DFT results

| crystal | symmetry | system | functional | remark | result |
|---|---|---|---|---|---|
| anti-bixbyite magnesium nitride | - | - | r²SCAN+rVV10 | - | incompressibility 121 GPa |
| Pd1 Sc1 Zn1 | Cmcm, No. 63 | - | r²SCAN | - | ρph(300 K) along the best-conducting direction (r2SCAN, SOC-corrected where applicable) 11.93 μΩ·cm |
| hexagonal La2O2S | P-3m1 | - | r²SCAN | - | largest eigenvalue of κ_lat (r2SCAN, phonon BTE, T = 300 K) 11.69 W/m·K |
| Ca1 O1 Se1 Zn1 | P6_3mc, No. 186 | - | r²SCAN | - | atomic volume 18.7 Å³/atom |
| normal spinel magnesium indium sulfide | - | - | PBEsol, with HSE06's band energies | - | percentage of hole resistivity due to acoustic phonon scattering (rounded to the nearest 5%) 5 %; momentum relaxation time τm for holes 5 fs; hole mobility μh along the most favorable axis, calculated with full matrix elements 4 cm² V⁻¹ s⁻¹; magnitude of the Seebeck coefficient at a hole concentration of 10¹⁸ cm⁻³ in that model 690 uV/K; hole density-of-states effective mass (HSE06 bands) 4.72 m0; hole weighted mobility μw (mobility × DOS mass^(3/2)) 44 cm² V⁻¹ s⁻¹ |
| Al2 O5 V1 | C2/c, No. 15 | temperature: 300 | Boltzmann equation in r²SCAN+U | without scattering by spins | κl,avg at T = 300 K from r²SCAN+U 14.91 W/m·K; smallest principal value of the lattice thermal conductivity tensor at 300 K from the Boltzmann transport equation with r²SCAN+U 14.43 W/m·K; ratio of maximum to minimum directional lattice thermal conductivity at 300 K from the Boltzmann transport equation with r2SCAN+U 1.10 |
| Al6 Mg1 O10 | Cm, No. 8 | wavelength: 250, thickness: 2000, diameter: 80, bias: 5, gap: HSE06, bands: semilocal | HSE06, without spin-orbit coupling | - | computed photodiode Eg 5.53 eV |
| AgCr2Te4 | Fd-3m | - | r²SCAN | - | calculated density 6.32 g/cm3; energy above the lowest-energy combination of other phases -30 meV atom⁻¹; cohesive energy per atom 3.09 eV per atom; electronic DOS g(EF) 0.38 per eV per atom |